Compound, Case, Theory, Remark, Result
"Si(100)-(2×1), with one F on each dimer atom", "one impact of a neutral 25 eV Cl atom, incident along the normal, aimed at a point 0.1 Å from the highest Si atom, on a line that passes 0.59 Å from F 1.5 Å above the top and 0.10 Å from Si at the top, slab at 0 K, depths below the host's highest atom, negative above it", r²SCAN molecular dynamics, "one trajectory, not a mean", distance from the projectile to its nearest atom (at 0.8 fs) 3.22 Å; distance from the projectile to its nearest atom (at 6.2 fs) 2.60 Å; distance from the projectile to its nearest atom (at 11.6 fs) 2.00 Å; distance from the projectile to its nearest atom (at 17.3 fs) 1.49 Å; distance from the projectile to its nearest atom (at 21 fs) 1.35 Å; distance from the projectile to its nearest atom (at 25.3 fs) 1.52 Å
β-Si3N4(0001) with 6.0 NH2 and 6.0 NH per nm² after 4.0 NH2 per nm² were exchanged for F, "one impact of a neutral 25 eV Ar atom, incidence ⊥ surface, F 1.43 Å off the incident axis at depth 0.2 Å, H 1.64 Å off it at depth 0.8 Å, slab T = 0 K, depth from the top host atom (+ below, − above)", r²SCAN molecular dynamics, "one trajectory, not a mean", distance from the projectile to its nearest atom (at 41.9 fs) 2.02 Å; distance from the projectile to its nearest atom (at 64.4 fs) 2.45 Å; distance from the projectile to its nearest atom (at 120.1 fs) 2.47 Å; distance from the projectile to its nearest atom (at 165.5 fs) 2.15 Å; distance from the projectile to its nearest atom (at 202.3 fs) 2.93 Å; distance from the projectile to its nearest atom (at 237 fs) 3.42 Å
"hydroxylated monoclinic HfO2 (-111) with terminal and bridging OH densities of 2.3 and 2.3 nm⁻², after substitution of F for OH at 4.6 nm⁻²", "one impact of a neutral 25 eV Ar atom, along the normal, straight-in line passing 1.81 Å from O (z = −0.2 Å) and 0.91 Å from O (z = −1.0 Å), z from the top, slab at 0 K, depth convention positive below the host's highest atom", r²SCAN molecular dynamics, "one trajectory, not a mean", distance from the projectile to its nearest atom (at 1.2 fs) 3.71 Å; distance from the projectile to its nearest atom (at 7.1 fs) 3.23 Å; distance from the projectile to its nearest atom (at 13 fs) 2.81 Å; distance from the projectile to its nearest atom (at 18.9 fs) 2.50 Å; distance from the projectile to its nearest atom (at 24.9 fs) 2.11 Å; distance from the projectile to its nearest atom (at 32.8 fs) 1.76 Å